{"formula": "PbSnBeMgP2As2", "sg": "P1", "xc": "SevenNet-0 (machine-learned potential)", "shear modulus (Hill average) [GPa]": 12.15, "Young's modulus (Hill average) [GPa]": 33.75, "highest zone-centre vibration of the computed cell [cm⁻¹]": 466.4, "energy of mixing from MgBeSn2P2As2 and MgBePb2P2As2 in the P1 structure [meV/atom]": -14.82, "Poisson's ratio (Hill average)": 0.389, "longitudinal speed of sound in a polycrystal [km/s]": 3.759}
{"formula": "AgW2", "sg": "Fmmm", "xc": "DFT (LDA)", "density of states within about 0.2 eV of the Fermi level [states/eV per atom]": 0.682, "mean Fermi velocity [10⁵ m/s]": 5.343}
{"formula": "GaRu2Hf", "sg": "P4/mmm", "xc": "DFT-HSE06", "energy of formation [eV per atom]": -0.78}
{"formula": "N", "sg": "P6_3/mmc", "xc": "HSE06+D3", "remark": "doubtful: two programs disagree under rev-vdW-DF2", "lattice constant c [Å]": 7.426, "experimental value": "a = 4.046, c = 6.629 Å (β, hP4, above 35.6 K)"}